Formula & Space group & System & Theory & ΔE$_{sub}$ [eV] \\
\hline
CaCdC$_2$O$_6$ & R$\bar{3}$, rhombohedral & Si at the C position (SiC), sublattice concentration 1/8 & SevenNet-0 (machine-learned potential) & -2.03 \\
TiTaC$_2$ & R$\bar{3}$m, rhombohedral & Nb at the Ta position (NbTa), sublattice concentration 1/7 & PET-OMat-S (machine-learned potential) & 0.33 \\